Computed values

Crystal & Symmetry & Case & observed & Functional & Remark & Result \\
\hline
Sb₂AsPO₈ & No. 6 & - & - & DFT (r2SCAN) & doubtful: it includes the strain energy of another functional's geometry & energy of mixing from SbAsO4 and SbPO4 in the P21/m structure 5.836 meV/atom \\
HfTaSe₂Te₂ & No. 6 & atomically thin sheet, 1 ML & - & rev-vdW-DF2 & - & density of states within about 0.2 eV of the Fermi level 0.507 states/eV per atom \\
wurtzite gallium(III) antimonide & - & (112̄0) surface plane, 6.5 Å thick film & GaSb (F-43m): ionisation energy 4.91 eV & HSE06@PBE & - & ionization energy 5.21 eV \\
Ga4AlPAs4 & Cm & (010) surface, 7.9 Å film & - & DFT-PBEsol & - & ionization energy 5.13 eV \\
ordered AlAs₀.₅Sb₀.₅ & No. 160 & (112̄0) surface plane, 4.2 Å thick film & - & DFT-PBEsol & - & ionization energy 5.40 eV \\
ordered In₀.₇₅Ga₀.₂₅P & No. 8 & neutral antisite indium on the gallium sublattice, relative to the pure elements, supercell of 32 atoms & - & MACE-MPA-0+D3(BJ) (machine-learned potential) & - & defect formation energy 0.34 eV \\
Mo2S2SeTe & P3m1 & neutral Mo vacancy (next to 6 S), 24-atom cell & - & DFT (LDA) & - & net spin moment of the cell 0.000 μB; largest spin moment on one atom 0.000 μB \\
LiMoC₂ & No. 166 & (112̄0) surface plane, 9.2 Å thick film & - & r²SCAN+rVV10 & doubtful: it includes the strain energy of another functional's geometry & surface energy 1.29 J/m2 \\
Si₃C & No. 160 & magnesium substitutional on silicon (next to 3 C), on 1 of 21 sublattice sites & - & DFT-PBEsol & - & substitution energy -1.00 eV \\
HfSSe & No. 156 & atomically thin sheet, 1 ML & - & HSE06@PBE & - & calculated smallest direct gap 2.588 eV \\
wurtzite gallium mononitride & No. 186 & (112̄0) surface plane, 14.3 Å thick film & bulk GaN (wurtzite, P63mc): band gap 3.44 eV (300 K) & PBE0@PBE & - & calculated smallest direct gap 3.806 eV \\
PbSn₃O₈ & No. 65 & (0 1 0) surface plane, 3.5 Å thick film & - & PBE+D3(BJ) & doubtful: it includes the strain energy of another functional's geometry & surface energy 1.42 J/m2 \\
α-anhydrous cadmium sulfate & - & (1 0 0) surface plane, 6.6 Å thick film & - & DFT-PBEsol & - & calculated band gap 2.68 eV \\
fcc copper & - & - & plasma energy 9.3 eV (bulk) & WC & - & density of states within about 0.4 eV of the Fermi level 0.319 states/eV per atom; Drude plasma energy (mean over directions) 9.061 eV; resistivity times mean free path, ρλ (mean over directions) 6.553 10⁻¹⁶ Ω m² \\
GeSi₂ & No. 156 & gallium substitutional on germanium (site 3 of 4), x_Ga = 6.25% & - & DFT-PBEsol & - & lattice constant a 3.894 Å; lattice constant c 19.18 Å; mean distance from the doped site to its 4 nearest neighbours 2.419 Å; change in volume per atom 0.013 % \\
Na₃SI & No. 221 & - & - & DFT-PBE & - & lattice constant a 5.319 Å; density 2.515 g/cm³; mean distance to the nearest neighbour 2.880 Å; mean distance from Na to its 2 nearest neighbours 2.660 Å \\
Pb2Si2Ge3C & Fmm2 & - & - & DFT (r2SCAN) & - & calculated band gap 0.00 eV \\
In2Ga4SeS5 & Cm & - & - & PBE0@PBE & - & calculated smallest direct gap 2.525 eV \\
low cristobalite (silicon(IV) oxide) & - & (1 0 0) surface plane, 5.0 Å thick film & SiO2 (phase not stated): mean surface energy 0.287 J/m² (surface free energy in vacuo) & PBE+D3(BJ) & doubtful: it includes the strain energy of another functional's geometry & surface energy 0.77 J/m2 \\
BaTeS₂ & No. 113 & - & - & DFT-PBE & - & volume 27.7 Å³/atom \\
InGa₂PSb₂ & No. 156 & (112̄0) surface plane, 8.7 Å thick film & - & DFT-PBE & - & surface energy 0.29 J/m2 \\
EuAg₄Au & No. 65 & - & - & DFT-PBE & - & calculated band gap 0.00 eV \\
ordered Rb₀.₅K₀.₅Cl & No. 123 & (1 1 0) surface plane, 9.8 Å thick film & - & HSE06@PBE & - & ionization energy 7.08 eV \\
ordered Si₀.₆₂₅Ge₀.₃₇₅ & No. 215 & - & - & MACE-MPA-0 (machine-learned potential) & - & energy of formation 0.02 eV/atom \\